single-layer In2S3 with an α-In2Se3-type structure, at +4% biaxial strain, uniform polarization reversal at fixed lattice
functional: LDA
remark: not checked against measurements
switching barrier: 67.52 meV per 5-atom cell

monolayer α-In2Se3, at +4% biaxial strain, uniform polarization reversal at fixed lattice
functional: LDA
remark: not checked against measurements
switching barrier: 82.84 meV per 5-atom cell

single-layer Ga2S3 with an α-In2Se3-type structure, at -1% biaxial strain, uniform polarization reversal at fixed lattice
functional: LDA
remark: not checked against measurements
switching barrier: 112.32 meV per 5-atom cell

single-layer Ga2Se3 with an α-In2Se3-type structure, at -4% biaxial strain, uniform polarization reversal at fixed lattice
functional: LDA
remark: not checked against measurements; the gap closes away from the polar form, so it's sensitive to the k-mesh
switching barrier: 43.47 meV per 5-atom cell